Simulation summary

DFT-r2SCAN run on amorphous InGaZnO4, O atom (bonded to 2 In and 2 Ga; 2.76 Å from the defect) at an O vacancy (charge 0; the missing O was bonded to 1 In, 1 Ga and 1 Zn; nearest metals Ga at 1.8 Å, In at 2.1 Å, Zn at 2.4 Å, Ga at 2.8 Å and Ga at 3.2 Å) (remark: not checked against measurements; a learned potential made the glass; it may ionize in a larger cell; with the core hole its sign may differ) finished: initial-state O 1s core-level shift (CLS) from the mean O binding energy in the defect-free film = 0.56 eV, change in the atom's initial-state O 1s binding energy on introducing the defect = 0.06 eV
r2SCAN+rVV10 run on clean (-111)-oriented slab of monoclinic ZrO2, etch step CH3Cl(g) → CH3 (on 1 O) + Cl (on 1 Zr) (CH3Cl breaking its C-Cl bond), 1.33 nm² slab cell finished: interatomic Cl-C distance in the activated complex (bond cleaved by the reaction) = 2.32 Å, lower bound on the magnitude of the transition-state imaginary frequency = 535 1/cm
r2SCAN+rVV10 run on Si(001)-(2×1) surface terminated with hydrogen except at the reaction site, band of the bend of GeH bonded to Ge and Si (the lower in wavenumber of 2 such; one mode per cell) at the reacting site after the step GeH3* → GeH* + H2(g) (at the two atoms of one dimer (Ge-GeH3 and Ge-H)), 2.4 nm² per periodic cell (remark: not checked against measurements; this method's intensities are noisy on Si and Ge, and weak ones by twofold or more; the product may have lower forms) finished: infrared intensity per cell for polarization perpendicular to the surface = 0.1 km/mol
RPBE//rev-vdW-DF2 run on the reaction cyclo[CH(SiH2)CHCHCHCH]* → cyclo[CH(SiH)CHCHCHCH]* + H* on Co/Si-terminated CoSi2(110) (remark: not checked against measurements) finished: surface reaction energy ΔE, each adsorbate in its own cell = 0.35 eV
r2SCAN+rVV10 run on (101)-oriented alpha-cristobalite SiO2 with 4.9 Q3 Si-OH surface sites per nm², band of the Si-O stretch of OH bonded to Si (mixed with the motion of the slab's own bonds; one mode per cell) at the reacting site after the step Mo(CO)6 → Mo(CO)5* + CO, 1.6 nm² per periodic cell (remark: such values missed their lab check in r2SCAN+rVV10; the product may have lower forms) finished: harm. freq. = 967 1/cm, harmonic wavenumber with deuterium substituted for hydrogen = 946 1/cm
RPBE on r2SCAN+rVV10 geometries run on one Na atom on free-standing pristine monolayer 1T-HfS2 (remark: the same calculation in r2SCAN+rVV10 missed its lab check) finished: Eb at the lowest-energy site, relative to the free atom (positive = bound) = 2.03 eV
HSE06 + one-dimensional multiphonon theory run on beta-Si3N4 in P63/m, N on Si's site, net spin 1 μB at charge 0 and 0 μB at charge -1, in a metastable form at charge -1 (remark: other routes probably dominate; depends on where the coupling is taken; such values missed their lab check badly, and real capture can be far faster) finished: direct MPE hole capture cross section at room temperature (initial charge -1) = 2.6e-19 cm², direct MPE hole capture cross section at 150 K (initial charge -1) = 2.1e-19 cm², direct MPE hole capture cross section at 450 K (initial charge -1) = 5.7e-19 cm², Cp (300 K, direct multiphonon capture, defect charge q = -1 before capture) = 3e-12 cm³/s, activation energy of the hole capture cross section near 300 K for charge state -1 = 0.03 eV
rev-vdW-DF2 run on H atom transfer from adsorbed CHNH2 to the Al-terminated θ-CuAl2(001) surface, leaving CHNH* (remark: this method missed its lab check) finished: forward activation barrier from the adsorbed reactant = 1.35 eV